DFT results

Crystal & Space group & Case & experiment & Method & Remark & Result \\
\hline
tetragonal CaWO$_4$ & - & (001) biaxial strain, ε$_∥$ = +1.5%, ε$_⊥$ = 0 & unstrained CaWO4 (I41/a): electronic permittivity 3.5 (single crystal, along c); unstrained CaWO4 (scheelite, I41/a): size of the birefringence 0.016 (at 589 nm, natural); unstrained CaWO4 (tetragonal, I41/a): refractive index 1.92 (anisotropic) & DFT (PBEsol) & - & lowest Γ-point phonon frequency excluding acoustic modes (imaginary reported as negative) 81.62 1/cm; mean high-frequency relative permittivity 3.845; zero-frequency electronic refractive index (directional average) 1.961; birefringence (n$_e$ − n$_o$) 0.017 \\
BeCu$_2$Br$_4$ & I-42m & - & - & DFT (r2SCAN) & - & lowest Γ-point phonon frequency excluding acoustic modes (imaginary reported as negative) 50.68 1/cm; mean high-frequency relative permittivity 3.968; zero-frequency electronic refractive index (directional average) 1.992; birefringence (n$_e$ − n$_o$) -0.010 \\
Ba$_3$Sr$_4$O$_7$ & Immm & - & - & r2SCAN+D4 & - & mean atomic volume 18.8 Å^3/atom \\
TaV3Si2C2 & P3m1 & - & - & hybrid DFT (HSE06) & without LO-TO splitting & maximum zone-center phonon frequency (no LO-TO splitting) 692 1/cm \\
YPdCd$_4$ & F-43m & - & - & PET-MAD-S 1.6 (machine-learned potential) & - & formation enthalpy -0.21 eV/atom \\
Co$_2$Ni$_3$Ag & P4/mmm & (001) biaxial strain, ε$_∥$ = +1.5%, ε$_⊥$ = 0 & - & EAM (force field) & without LO-TO splitting & maximum zone-center phonon frequency (no LO-TO splitting) 282 1/cm \\
Sc2SbAsO6 & R3m & - & - & r2SCAN-L & - & mean atomic volume 14.7 Å^3/atom \\
Pb$_4$Zn$_2$S$_3$Se$_3$ & P3m1 & - & - & DFT (r2SCAN) & - & harmonic mean of the directional hole effective masses 0.465 m_e \\
KInCl$_3$ & R3 & -1% (0001) biaxial strain & - & GLLB-SC & - & calculated direct band gap 3.745 eV \\
BeGaAlSe$_4$ & I-4 & +1.6% (001) biaxial strain & - & PET-OMAD-S (machine-learned potential) & - & strain energy E$_s$ 2.324 meV per atom; average of the two in-plane principal stresses (tension taken as positive) 1.039 GPa \\
Pt3Al & Pm-3m & -1.6% biaxial strain in the (110) plane & - & MEAM (force field) & - & lowest Γ-point phonon frequency excluding acoustic modes (imaginary reported as negative) 125.6 1/cm \\
Mg$_2$C & Fm-3m & - & - & r2SCAN+D4 & - & mean atomic volume 13.2 Å^3/atom \\
Ti$_3$Mo$_2$Al & P4/mmm & - & - & EAM (force field) & doubtful: it relaxed to a cell whose proportions differ from the given one's by over 8% & mean atomic volume 16.9 Å^3/atom \\
BaAlAu$_2$Zn & I-4m2 & - & - & DFT (PBEsol) & without LO-TO splitting & maximum zone-center phonon frequency (no LO-TO splitting) 235 1/cm \\
D019 YAl$_3$ & - & - & - & hybrid DFT (HSE06) & - & calculated energy gap 0.00 eV \\
ordered Sn$_{0.5}$Si$_{0.5}$O$_2$ & I-4 & +3% (001) biaxial strain & - & GAM & - & strain energy E$_s$ 2.274 meV per atom; average of the two in-plane principal stresses (tension taken as positive) 0.906 GPa \\